{"formula": "SmAuIn intermetallic", "sg": "P6̄2m", "xc": "r2SCAN", "volume-normalized absorption cross section of a small nanosphere in water (400–700 nm) [μm²/μm³]": 14, "volume-normalized absorption cross section of a small nanosphere in water (700–1350 nm) [μm²/μm³]": 4.3}
{"formula": "HfRuIr₆ intermetallic", "sg": "P4/mmm", "xc": "r2SCAN", "volume-normalized absorption cross section of a small nanosphere in water (400–700 nm) [μm²/μm³]": 9.5, "volume-normalized absorption cross section of a small nanosphere in water (700–1350 nm) [μm²/μm³]": 2.9}
{"formula": "ZrFe₄B (zirconium iron boride)", "sg": "P6/mmm", "xc": "r2SCAN", "volume-normalized absorption cross section of a small nanosphere in water (400–700 nm) [μm²/μm³]": 13, "volume-normalized absorption cross section of a small nanosphere in water (700–1350 nm) [μm²/μm³]": 4.5}
{"formula": "Sc₆As₂Se₃S", "sg": "C2/m", "xc": "r2SCAN", "volume-normalized absorption cross section of a small nanosphere in water (400–700 nm) [μm²/μm³]": 16, "volume-normalized absorption cross section of a small nanosphere in water (700–1350 nm) [μm²/μm³]": 19}